When SiH4 adsorbed on Mo(110)-(2×1)-O with 0.5 ML O in threefold hollows (coverage 0.89 per nm², intact) is calculated with rev-vdW-DF2 (remark: not checked against measurements; at best metastable, as a reacted form is lower in r2SCAN+rVV10), the ΔE_ads (negative means binding) is -0.38 eV.
We ran ωB97M-V//r2SCAN+rVV10 on benzene adsorbed on bare Si(100), with buckled dimers (p(2×2)) (coverage 0.85 per nm², intact) (remark: the same calculation in r2SCAN+rVV10 missed its lab check) and found that its ΔE_ads (negative means binding) is -1.99 eV.
We ran r2SCAN+rVV10 on aniline adsorbed on TiN(111), with a full layer of O in the places of the next N, and H on one O in three (coverage 1.08 per nm², intact) (remark: not checked against measurements; an idealized termination) and found that its ΔE_ads (negative means binding) is -0.91 eV.
We ran vdW-DF2 on Cr(CO)6 on the 0.25 ML hcp-O (2×2) precovered Ru(0001) surface (coverage 0.99 per nm², intact) (remark: not checked against measurements; at best metastable, as a reacted form is lower in r2SCAN+rVV10) and found that its ΔE_ads (negative means binding) is -0.15 eV.
When the Ni(PF3)4 adsorbate on the Ni/Si-terminated NiSi(111) slab with a pre-existing Si adlayer of 2.6 atoms nm⁻² (1.54 nm² cell) is calculated with r2SCAN+rVV10//rev-vdW-DF2 (remark: the same calculation in rev-vdW-DF2 missed its lab check on clean surfaces), the binding energy to the surface (negative if bound) is -0.63 eV and the weakening of adsorption relative to the clean surface (positive if weaker) is 0.00 eV.
We ran rev-vdW-DF2//r2SCAN+rVV10 on Mo(C6H6)2 adsorbed on hydroxylated monoclinic HfO2(-111), with 2.3 terminal OH and 2.3 bridging OH per nm² (coverage 0.76 per nm², intact) (remark: not checked against measurements) and found that its ΔE_ads (negative means binding) is -0.65 eV.
When NH3 on bare tetragonal rutile SnO2(110) (coverage 0.78 per nm², intact) is calculated with RPBE-D3//r2SCAN+rVV10 (remark: depends on the slab's thickness), the ΔE_ads (negative means binding) is -1.58 eV.
We ran rev-vdW-DF2 on CH2F2 adsorbed on bare CoSi2(111), ending in a Si-Co-Si trilayer (coverage 0.91 per nm², intact) (remark: not checked against measurements) and found that its ΔE_ads (negative means binding) is -0.18 eV.
When SiMe3(NMe2) adsorbed on dried amorphous SiO2, with strained, exposed Si and 1.4 free OH per nm² (coverage 0.69 per nm², intact) is calculated with RPA@PBEsol//r2SCAN+rVV10 (remark: not checked against measurements; one small patch, and a learned potential made the glass; the surface is metastable, as it has a lower form), the ΔE_ads (negative means binding) is -1.67 eV.
We ran RPBE-D3//r2SCAN+rVV10 on SiH2(NEt2)2 adsorbed on bare α-Al2O3(0001) (coverage 0.73 per nm², intact) (remark: not checked against measurements; partly dissociated, with a bond stretched by over 18%) and found that its ΔE_ads (negative means binding) is -3.15 eV.
We ran RPBE//rev-vdW-DF2 on HCHO/Rh(111) (remark: the same calculation in rev-vdW-DF2 missed its lab check) and found that its binding energy to the surface (negative if bound) is -0.34 eV and its E_form (ref. CH4(g), H2O(g), H2(g)) is 2.03 eV.
We ran ωB97M-V//r2SCAN+rVV10 on TaF5 adsorbed on monolayer MoS2 (freestanding) (coverage 0.72 per nm², intact) (remark: not checked against measurements; counts from the monomer, though the vapour can be largely dimers) and found that its ΔE_ads (negative means binding) is -0.56 eV.
When AlMe2Cl adsorbed on β-Si3N4(0001) with 6.0 OH and 6.0 NH per nm² (coverage 0.67 per nm², intact) is calculated with ωB97M-V//r2SCAN+rVV10 (remark: not checked against measurements; counts from the monomer, though the vapour can be largely dimers; the surface is metastable, as it has a lower form; a bond of the surface opens), the ΔE_ads (negative means binding) is -1.57 eV.
When N2 adsorbed on the fluorinated wurtzite ZnO(10-10) surface with a surface F density of 11.9 nm⁻² (coverage 0.75 per nm², intact) is calculated with r2SCAN+rVV10 (remark: not checked against measurements; the surface is metastable, as it has a lower form), the ΔE_ads (negative means binding) is -0.20 eV.
When HCl/hydroxylated β-Ga2O3(010) with terminal and bridging OH coverages of 5.8 and 5.8 nm⁻² respectively (coverage 0.73 per nm², intact) is calculated with RPBE-D3//r2SCAN+rVV10 (remark: not checked against measurements; at best metastable, as a reacted form is lower in r2SCAN+rVV10), the ΔE_ads (negative means binding) is -0.48 eV.
When AlMe3 adsorbed on GaN(0001), with NH2 on three in four of the top Ga atoms and NH3 on the rest (coverage 0.95 per nm², intact) is calculated with RPBE-D3//r2SCAN+rVV10 (remark: not checked against measurements; the slab has an unscreened polarization field; counts from the monomer, though the vapour can be largely dimers), the ΔE_ads (negative means binding) is -0.99 eV.
We ran RPBE//rev-vdW-DF2 on CH3CHO adsorbed on Ni-terminated δ-Ni2Si(100) (axes b < a < c) (remark: the same calculation in rev-vdW-DF2 missed its lab check) and found that its binding energy to the surface (negative if bound) is -0.34 eV and its E_form (ref. CH4(g), H2O(g), H2(g)) is 2.37 eV.
When Sn(NMe2)4 adsorbed on Si0.5Ge0.5(100)-(2×1), with one H on each dimer atom (coverage 0.82 per nm², intact) is calculated with rev-vdW-DF2//r2SCAN+rVV10 (remark: not checked against measurements; one random arrangement of the alloy; at best metastable, as a reacted form is lower in r2SCAN+rVV10), the ΔE_ads (negative means binding) is -0.61 eV.
When CHF3 adsorbed on bare Ge(100), with buckled dimers (p(2×2)) (coverage 0.78 per nm², intact) is calculated with rev-vdW-DF2//r2SCAN+rVV10 (remark: the same calculation in r2SCAN+rVV10 missed its lab check), the ΔE_ads (negative means binding) is -0.19 eV.
We ran r2SCAN+rVV10//rev-vdW-DF2 on CH2CNH/Cu(111) (remark: the same calculation in rev-vdW-DF2 missed its lab check) and found that its binding energy to the surface (negative if bound) is -1.19 eV and its E_form (ref. CH4(g), NH3(g), H2(g)) is 3.59 eV.
When clean InP(110) with adsorbed H2 (coverage 0.68 per nm², intact) is calculated with r2SCAN+rVV10 (remark: this method missed its lab check), the ΔE_ads (negative means binding) is -0.10 eV.
When SiF4/(2×2)-O/Ir(111) with a quarter monolayer of fcc-site O (coverage 0.98 per nm², intact) is calculated with r2SCAN+rVV10 (remark: not checked against measurements), the ΔE_ads (negative means binding) is -0.38 eV.
When adsorbed O2 on rutile TiO2(110) after fluorination to 5.2 terminal plus 5.2 bridging F per nm² (coverage 0.87 per nm², intact) is calculated with rev-vdW-DF2//r2SCAN+rVV10 (remark: not checked against measurements; depends on the slab's thickness; the surface is metastable, as it has a lower form), the ΔE_ads (negative means binding) is -0.08 eV.
When HI on Al/Ni-terminated NiAl(110) in the presence of preadsorbed iodine (4.3 × 10¹⁴ atoms/cm²) (0.94 nm² cell) is calculated with r2SCAN+rVV10//rev-vdW-DF2 (remark: the same calculation in rev-vdW-DF2 missed its lab check on clean surfaces), the binding energy to the surface (negative if bound) is -0.27 eV.